Computed values

Calculations on Ti4IrCu in P4/mmm with r2SCAN+SOC yield a volume per atom of 15.3 A^3/atom.